First-principles data

compound, space group, system, method, calculated smallest direct gap [eV]
Zr3Se2S4, P-1, "+1% biaxial strain in the (001) plane, other dimensions held", TASK, 1.931
zinc-blende Si0.5Ge0.5, "F-43m, cubic", -, HSE, 2.179